Hf$_{2}$ZrTiO$_{8}$ (space group P$\bar{4}$2m), (001) in-plane biaxial strain of +0.5%; DFT (r2SCAN) (remark: doubtful); average electron effective mass: 2.02 m₀
Ru; LAK; density of states within about 0.2 eV of the Fermi energy: 0.802 states/eV per atom; mean Fermi velocity ⟨v$_{F}$⟩: 6.790 10⁵ m/s
TaMnNi$_{2}$ (space group I4/mmm), keeping the TaMnPt$_{2}$ lattice; PBEsol+DMFT; largest long-lived d-shell local moment in the paramagnetic state: 2.844 Bohr magnetons; max. d-shell μ$_{inst}$: 3.187 Bohr magnetons
ordered GeSe$_{0.25}$Te$_{0.75}$ (space group Cm); SCAN; orientationally averaged effective hole mass (harmonic average): 0.215 m₀
MnReB$_{8}$ (space group P2/m); DFT-PBEsol; net spin moment: 0.06 μB per atom
rock-salt ScN (space group Fm$\bar{3}$m), (001) plane strained biaxially by +1%, remaining dimensions unchanged; DFT-PBEsol; lowest Γ-point phonon frequency excluding acoustic modes (imaginary reported as negative): 271.9 cm-1
MgHg$_{5}$Se$_{2}$Te$_{4}$ (space group P3m1); rev-vdW-DF2 (remark: doubtful: it includes the strain energy of another functional's geometry); formation energy from the elements: -0.20 eV per atom
Co3Pd (space group P-6m2); DFT-PBEsol; D$_{calc}$: 10.13 g/cm3; mean nearest-neighbour distance: 2.454 Å; unit cell dimension a: 2.566 Å; c lattice constant: 8.142 Å; average distance from the Pd site to its 12 nearest neighbors: 2.593 Å